Calculated properties

orthorhombic PtAu (Pmmn, No. 59) / vdW-DF3-opt1 / volume 16.2 A^3/atom